DFT results

compound, case, theory, remark, result
4H-SiC (P63mc) doped with thallium to 1.3×10²¹ cm⁻³ (2.78% of the silicon sites), "neutral dopant in a periodic supercell, hexagonal site with 4 C neighbors, undoped r2SCAN lattice parameters, 3m site symmetry, without SOC", TASK on r2SCAN geometries, "not checked against measurements; another form is close in energy, and other methods may prefer it; its carriers are neither clearly free nor bound; the valence band edge is ill-defined", computed average position of the spin-majority impurity-derived gap band with respect to the valence band top 0.05 eV; computed onset of the in-gap majority-spin impurity band (VBM set to zero) -0.15 eV; computed upper limit of the majority-spin band of impurity gap states above the valence-band maximum (VBM) 0.24 eV; occupied fraction of the impurity-derived majority-spin gap states 98 %; degree of localisation on Tl of the majority-spin impurity band in the gap 13 %; contribution of the atoms neighboring Tl to the majority-spin in-gap impurity band 32 %
γ-InSe:Br (R3m) with 6.25% of Se replaced by Br (1.1 × 10^21 cm^-3), "bulk layered host, neutral dopant superlattice, site next to 3 In on the +z side of its layer, pristine r2SCAN+rVV10 lattice constants, dopant site symmetry 3m, without spin-orbit coupling", LAK on r2SCAN+rVV10 geometries, "not checked against measurements; another form is close in energy, and other methods may prefer it; its carriers are neither clearly free nor bound", computed average position of the spin-majority impurity-derived gap band with respect to the valence band top 1.00 eV; computed onset of the in-gap majority-spin impurity band (VBM set to zero) 0.56 eV; computed upper limit of the majority-spin band of impurity gap states above the valence-band maximum (VBM) 1.17 eV; occupied fraction of the impurity-derived majority-spin gap states 99 %; degree of localisation on Br of the majority-spin impurity band in the gap 10 %; contribution of the atoms neighboring Br to the majority-spin in-gap impurity band 38 %
"Nb-substituted rutile GeO2 (P42/mnm) ([Nb] = 2.2×10²¹ cm⁻³, 6.25% of Ge sites)", "neutral dopants in a periodic supercell, undoped r2SCAN lattice parameters, without SOC", TASK on r2SCAN geometries, not checked against measurements, computed average position of the spin-majority impurity-derived gap band with respect to the valence band top 2.81 eV; computed onset of the in-gap majority-spin impurity band (VBM set to zero) 2.70 eV; computed upper limit of the majority-spin band of impurity gap states above the valence-band maximum (VBM) 2.88 eV; occupied fraction of the impurity-derived majority-spin gap states 100 %; degree of localisation on Nb of the majority-spin impurity band in the gap 80 %; contribution of the atoms neighboring Nb to the majority-spin in-gap impurity band 4 %